{"formula": "NaSr2TlCl6", "sg": "No. 146", "case": "thallium-site zinc (Zn_Tl), 1-in-4 replacement", "xc": "SCAN+rVV10", "total spin moment m_s of the cell [μB]": 0.998, "maximum local spin moment [μB]": 0.394}